Simulation summary

Compound & Symmetry & System & Functional & Remark & γ$_{surf}$ [J m-2] \\
\hline
Cs$_2$PdTe$_2$ & Immm, orthorhombic & (100) slab, 4.1 Å film & HSE & doubtful: it includes the strain energy of another functional's geometry & 0.37 \\
CaMgP & I4/mmm, tetragonal & (100) slab, 8.2 Å film & LDA & - & 1.06 \\
La$_2$IrPd & P4/mmm, tetragonal & (110) slab, 7.6 Å film & r²SCAN & - & 0.89 \\
Ca$_2$Pd$_2$Ga & C2/c, monoclinic & (100) slab, 14.3 Å film & HSE & doubtful: it includes the strain energy of another functional's geometry & 0.90 \\
ordered Sc$_2$In$_{0.5}$Ga$_{0.5}$N & P$\bar{6}$m2, hexagonal & (11$\bar{2}$0) slab, 8.0 Å film & r²SCAN & - & 1.53 \\
Fe7Co & P-6m2 & (11-20) surface, 4.9 Å film & SevenNet-l3i5 (machine-learned potential) & - & 2.07 \\
ZrCuGa & Pnma & (100) surface, 6.5 Å film & GGA-PBEsol & - & 2.21 \\
Zn$_6$Se$_5$Te & P31m, trigonal & (10$\bar{1}$0) slab, 12.1 Å film & Stillinger-Weber (force field) & - & 0.91 \\
TaMo & P4/nmm, tetragonal & (100) slab, 4.8 Å film & HSE12s & doubtful: it includes the strain energy of another functional's geometry & 3.55 \\
ordered SnAs$_{0.8}$P$_{0.2}$ & I4/mmm, tetragonal & (100) slab, 6.0 Å film & HISS & doubtful: it includes the strain energy of another functional's geometry & 0.61 \\
SrCa$_2$Au & P4mm, tetragonal & (110) slab, 10.6 Å film & r²SCAN+SOC & doubtful: it includes the strain energy of another functional's geometry & 0.52 \\
Pb2AuI7 & P-1 & (100) surface, 8.6 Å film & r²SCAN & - & 0.10 \\
Zr6NbRh5 & Immm & (001) surface, 6.9 Å film & GGA-PBEsol & - & 1.78 \\
Li$_4$OBr$_2$ & I4/mmm, tetragonal & (100) slab, 3.9 Å film & HSE & - & 0.32 \\
Hg$_3$S$_2$Se & P3m1, trigonal & (11$\bar{2}$0) slab, 6.3 Å film & r²SCAN+D4 & - & 0.34 \\
AuCu$_2$ & I4$_1$/amd, tetragonal & (001) slab, 5.7 Å film & optB86b-vdW & doubtful: it includes the strain energy of another functional's geometry & 1.36 \\
Sr$_8$Ag & I4/mmm, tetragonal & (100) slab, 20.5 Å film & r²SCAN & - & 0.34 \\
Ti4In2C & I41/amd & (001) surface, 6.4 Å film & PET-OMat-S (machine-learned potential) & - & 0.94 \\
ZrRuCoGa & F-43m & (110) surface, 4.3 Å film & HSE & doubtful: it includes the strain energy of another functional's geometry & 2.20 \\
Ag2Al2SSe3 & C2 & (100) surface, 16.3 Å film & GGA-PBEsol & - & 0.75 \\
SrCa2Zn3 & P4/mmm & (110) surface, 5.2 Å film & vdW-DF3-opt2 & doubtful: it includes the strain energy of another functional's geometry & 0.69 \\
Pd$_5$AuAl$_6$ & P2/m, monoclinic & (001) slab, 13.0 Å film & HSE & doubtful: it includes the strain energy of another functional's geometry & 1.27 \\
HfSnS$_3$Se & Imm2, orthorhombic & (110) slab, 10.4 Å film & LDA & doubtful: it includes the strain energy of another functional's geometry & 0.54 \\
Ir2AuSi2 & I4/mmm & (101) surface, 10.4 Å film & r²SCAN & - & 2.07 \\
Au$_2$SnSb & R$\bar{3}$m, rhombohedral & (11$\bar{2}$0) slab, 4.1 Å film & r²SCAN+SOC & doubtful: it includes the strain energy of another functional's geometry & 0.65 \\
CdZn2STe2 & I-4m2 & (100) surface, 8.4 Å film & HSE & - & 0.22 \\
Sc$_2$PdAg & P4/mmm, tetragonal & (110) slab, 11.7 Å film & PET-MAD-S 1.6 (machine-learned potential) & - & 1.27 \\
NbAu$_2$Ag & P4/mmm, tetragonal & (110) slab, 6.1 Å film & rMS-RPBEl & doubtful: it includes the strain energy of another functional's geometry & 1.42 \\
CdHg2Te3 & Cc & (010) surface, 6.9 Å film & PBEsol+D3 & doubtful: it includes the strain energy of another functional's geometry & 0.40 \\
VFe$_2$Pt$_3$ & P4/mmm, tetragonal & (110) slab, 7.6 Å film & GGA-PBEsol & doubtful & 2.69 \\
AgCl & P4$_2$/mnm, tetragonal & (100) slab, 14.1 Å film & GGA-PBEsol & - & 0.01 \\
MoPd$_3$ & I4/mmm, tetragonal & (100) slab, 7.7 Å film & MEAM (force field) & - & 1.90 \\